Calculations on PNF2 (Cmc21) with DFT (PBE) yield a net magnetic moment μ of 0.0 μB per atom.
With DFT (PBE), we obtain for ThRh2Be2 (I4/mmm) a net magnetic moment μ of 0.0 μB per atom.